Calculated properties

| compound | symmetry | system | theory | result | measured |
|---|---|---|---|---|---|
| LiHgRhF6 | P-31c, trigonal | temperature: 300 | Boltzmann equation in PET-MAD, on a structure that the potential relaxed and DFT didn't | share of the lattice thermal conductivity that is tunnelling between modes at 300 K by the Boltzmann equation in a learned potential 16 %; share of the heat-carrying phonons' scattering that is by four-phonon collisions at 300 K by the Boltzmann equation in a learned potential 12 %; free path beyond which half of the heat is carried at 300 K by the Boltzmann equation in a learned potential 19.3 nm | - |
| CaGa2SiO6 | C2 | - | PBEsol's bands and phonons, by Fröhlich's formula | Fröhlich coupling α of the more strongly coupled carrier 5.9 | - |
| In4Sn | R3m, rhombohedral | wavelength: 633, thickness: 10 | r2SCAN, for the best-conducting or the mean polarisation | energy of the lowest plasmon for the best-conducting or the mean polarisation 11.70 eV | - |
| LiMg3InTe4 | P3m1 | - | r2SCAN+rVV10 | volume 31.6 Å³ per atom | - |
| RaBaNi2O6 | Pmmn, orthorhombic | - | r2SCAN+U | energy of formation -1.84 eV per atom | - |
| In2GaAlP4 | I-4, tetragonal | - | r2SCAN, of the electrons alone, at long wavelengths | refractive index 2.992; birefringence 0.030 | - |
| Cu2Al2Si3P7 | P1, triclinic | - | r²SCAN | net moment 0.00 μB per atom | - |
| LiAs | P21/c | - | r²SCAN | density 3.76 g/cm³; energy above competing phases -7 meV/atom; cohesive energy 2.80 eV/atom | density = 3.77 g/cm³ (monoclinic, X-ray) |